{"compound": "tetragonal InAgCl₄", "space_group": "#82", "system": "under 3 GPa", "method": "LDA", "calculated minimum direct energy gap [eV]": 1.937}
{"compound": "trigonal SrGeSeO₆", "space_group": "#149", "method": "evGW0@r2SCAN", "calculated minimum direct energy gap [eV]": 6.084}
{"compound": "YScCu2O2Te2", "space_group": "P4mm", "system": "on the lattice of YScCu2O2Se2", "method": "HSE06", "calculated minimum direct energy gap [eV]": 2.632}
{"compound": "wurtzite GaN", "method": "LAK", "calculated minimum direct energy gap [eV]": 2.711, "experimental value": "band gap 3.39 eV (300 K)"}